First-principles data

Calculations on Y2ScRh3(010) [Cmmm, no. 65] (14.1 Å thick) with r2SCAN yield a work function of 3.45 eV.
With r²SCAN+rVV10, we obtain for a neutral molybdenum-site vacancy (V_Mo) (next to 12 Fe and 4 Mo) in Mo3RuFe8 [P3m1, no. 156] (36-atom supercell) (remark: doubtful) a density of states within about 0.4 eV of the Fermi level of 0.870 states/eV per atom, a spin polarisation near the Fermi level of -22.35 %, a net spin moment of the cell of 61.99 μB and a largest spin moment on one atom of 2.759 μB.